Formula	Symmetry	Case	Method	Remark	Result
BaNi2P4	Immm	-	r2SCAN	-	rms displacement at 298 K (Ba, a) 0.072 Å; rms displacement at 298 K (Ba, b) 0.094 Å; rms displacement at 298 K (Ba, c) 0.115 Å; rms displacement at 298 K (Ni, a) 0.082 Å; rms displacement at 298 K (Ni, b) 0.075 Å; rms displacement at 298 K (Ni, c) 0.070 Å
Nd₄MnOSe₆	P6₃mc, #186	at 300 K	r2SCAN	-	frequency below which heat is carried in 100 nm grains (50%) 52 cm-1; frequency below which heat is carried in 100 nm grains (90%) 149 cm-1
Na2PdSe2	Cmc21	at 300 K	r2SCAN	-	frequency below which heat is carried in 100 nm grains (50%) 54 cm-1; frequency below which heat is carried in 100 nm grains (90%) 113 cm-1
ScRhSi2	Pnma	-	r2SCAN with spin–orbit coupling	The undoped crystal's own electrons and holes change the coefficient by 10 μV/K or more up to 10²¹ per cm³ at 300 K, up to 10²¹ at 600 K and up to 10²¹ at 900 K, and the second set's often at heavier doping and lower temperature too. Those values hang on the overlap, and on giving electrons and holes the same relaxation time. HSE06 gives these bands no gap	undoped carriers of each sign (300 K) 8.4e+20 per cm³; undoped carriers of each sign (600 K) 8.8e+20 per cm³; undoped carriers of each sign (900 K) 9.8e+20 per cm³
Mg₂AlCr₃S₈	R3̄m, #166	-	r2SCAN	-	rms displacement at 298 K (S, c) 0.081 Å; rms displacement at 298 K (S, perpendicular to c) 0.083 Å
NiAs-type CuSn	P6₃/mmc, #194	-	PBEsol with spin–orbit coupling	-	resistivity at 300 K (a) 5.1 μΩ cm; resistivity at 300 K (c) 6.9 μΩ cm
MnWO₃F₂	Cmcm, #63	-	r2SCAN+U	has imaginary modes	most imaginary phonon frequency -44 cm-1; highest phonon frequency 1026 cm-1; highest longitudinal phonon frequency at gamma 1026 cm-1
Y₃Cu₃Sb₄	I4̄3d, #220	-	r2SCAN	signs depend on the cell's orientation	piezoelectric strain coefficient (d14) -13.8 pC/N
ErCoO3	Pnma	at 600 K	r2SCAN+U	-	lattice thermal conductivity within one 100 nm grain (a) 4.0 W/(m K); lattice thermal conductivity within one 100 nm grain (b) 3.8 W/(m K); lattice thermal conductivity within one 100 nm grain (c) 3.5 W/(m K)
Cs2KFe(CN)6	P21/c	-	r2SCAN	-	highest phonon frequency 2181 cm-1; mean phonon frequency 481 cm-1; Debye temperature of the mean phonon frequency 922 K; widest phonon gap 1576 cm-1; zero point energy 89.4 meV/atom; isochoric specific heat at 298 K 0.581 J/(g K)
K₂AuP	Cmcm, #63	conduction electrons	r2SCAN with spin–orbit coupling	The undoped crystal's own electrons and holes change the coefficient by 10 μV/K or more up to 10¹⁸ per cm³ at 900 K, and the second set's often at heavier doping and lower temperature too. Those values hang on the gap, and on giving electrons and holes the same relaxation time. r2SCAN usually makes a gap too narrow. HSE06 gives these bands a gap of 1.41 eV	Seebeck coefficient at 600 K (doping 1e+18 per cm³) -482 μV/K; Seebeck coefficient at 600 K (doping 1e+19 per cm³) -288 μV/K; Seebeck coefficient at 600 K (doping 1e+20 per cm³) -125 μV/K; Seebeck coefficient at 600 K (doping 1e+21 per cm³) -57 μV/K
YPSe₄	P1̄, #2	-	r2SCAN and r2SCAN+rVV10	-	static dielectric constant 8.9